Computed values

fluorinated m-HfO2(-111) (18.3 F nm⁻²) after 4.6 nm⁻² O → 2 F exchanges, one impact of a neutral 25 eV Ar atom, normally incident, aim offset 0.1 Å from the highest Hf atom, line passing F (1.2 Å above the top) at 1.35 Å and F (1.0 Å above the top) at 1.67 Å, slab 0 K, depth origin at the host's highest atom, increasing downward, negative above | r2SCAN molecular dynamics (remark: the total energy wasn't well conserved; one trajectory, not a mean) | kinetic energy of the projectile (at 1.2 fs): 25.03 eV | kinetic energy of the projectile (at 7.1 fs): 24.96 eV | kinetic energy of the projectile (at 13 fs): 24.27 eV | kinetic energy of the projectile (at 19 fs): 20.67 eV | kinetic energy of the projectile (at 26.8 fs): 9.38 eV | kinetic energy of the projectile (at 31.4 fs): 1.28 eV
pristine MgO(100), one impact of a neutral 5 eV H atom, normal incidence, on a line 1.09 Å from O and 1.11 Å from Mg, both at the top, slab at 0 K, depth measured down from the highest host atom, negative above it | r2SCAN molecular dynamics (remark: the total energy wasn't well conserved; one trajectory, not a mean) | kinetic energy of the projectile (at 11.9 fs): 1.69 eV | kinetic energy of the projectile (at 15.4 fs): 0.82 eV | kinetic energy of the projectile (at 55.2 fs): 0.39 eV | kinetic energy of the projectile (at 106.2 fs): 0.33 eV | kinetic energy of the projectile (at 156.6 fs): 0.12 eV | kinetic energy of the projectile (at 217.4 fs): 0.30 eV
isolated graphene monolayer, one impact of a neutral 25 eV Ne atom, incident along the normal, aimed at a point 0.1 Å from the highest C atom, on a line that passes 0.10 Å from C at the top and 1.36 Å from C at the top, slab at 0 K, depths below the host's highest atom, negative above it | r2SCAN molecular dynamics (remark: one trajectory, not a mean) | kinetic energy of the projectile (at 51.8 fs): 1.82 eV
(100)-oriented silicon with 13.5 × 10¹⁴ fluorine atoms/cm² added to its bare p(2×2) asymmetric-dimer surface, one impact of a neutral 5 eV Cl atom, normally incident, aim offset 0.1 Å from the highest Si atom, line passing F (0.8 Å above the top) at 1.30 Å and F (0.6 Å above the top) at 1.50 Å, slab 0 K, depth origin at the host's highest atom, increasing downward, negative above | r2SCAN molecular dynamics (remark: one trajectory, not a mean) | kinetic energy of the projectile (at 1.3 fs): 5.18 eV | kinetic energy of the projectile (at 13.2 fs): 5.14 eV | kinetic energy of the projectile (at 25.1 fs): 4.47 eV | kinetic energy of the projectile (at 42.4 fs): 1.04 eV | kinetic energy of the projectile (at 44.7 fs): 0.67 eV | kinetic energy of the projectile (at 74.3 fs): 0.42 eV